First-principles data

Within SOGGA11, a neutral calcium-on-strontium antisite defect (Ca_Sr) in intermetallic SrCa2Ir [Cmcm] (pure-element reservoirs, 24-atom supercell) (remark: doubtful: it includes the strain energy of another functional's geometry) is found to have a defect formation enthalpy ΔHf of -0.32 eV. A neutral As vacancy (site 2 of 3) in Ga7As3Sb4 [Cm] (42-atom cell, from the pure elements) was studied in LDA (remark: doubtful: it includes the strain energy of another functional's geometry), where its defect formation enthalpy ΔHf equals 2.77 eV. A neutral tantalum vacancy (Vac_Ta) (next to 4 Ta and 12 V) in intermetallic TiTa3V8 [P3m1] (pure-element reservoirs, 36-atom supercell) was studied in PBEsol, where its defect formation enthalpy ΔHf equals 5.86 eV. Within r2SCAN, a neutral Mn vacancy in Ti2Mn3Si [P63/mmc] (36-atom cell, from the pure elements) is found to have a defect formation enthalpy ΔHf of 2.10 eV. A neutral oxygen vacancy (V_O) (1-fold site) in beta-FeSO4 (pure-element reservoirs, 48-atom supercell) was studied in r²SCAN+rVV10 (remark: doubtful: it includes the strain energy of another functional's geometry), where its defect formation enthalpy ΔHf equals 3.16 eV. A neutral hafnium vacancy (V_Hf) (next to 2 S and 4 Se) in ordered HfS0.25SeTe0.75 [P1] (pure-element reservoirs, 24-atom supercell) was studied in HSE06+D3(BJ) (remark: doubtful: it includes the strain energy of another functional's geometry), where its defect formation enthalpy ΔHf equals 7.63 eV. A neutral gold vacancy (V_Au) in intermetallic CaAu [Cmcm] (Au-rich limit, 24-atom supercell) was studied in PET-OMat-S (machine-learned potential), where its defect formation enthalpy ΔHf equals 1.50 eV. Within PBEsol, a neutral germanium-on-palladium antisite defect (Ge_Pd) (site 1 of 5) in Pd12Ag3Ge (palladium silver germanide) [P4/mmm] (pure-element reservoirs, 32-atom supercell) is found to have a defect formation enthalpy ΔHf of -1.40 eV.